Ba3PbZrO7 (I4mm) by HSE06 -> magnetic moment 0.00 μB per atom
Se2SnSr (No. 166) by r2SCAN+rVV10 -> binding energy of a hydrogen-like donor 2.3 meV, orbital radius of a hydrogen-like donor 71.7 Å, static permittivity that screens a point charge 46.4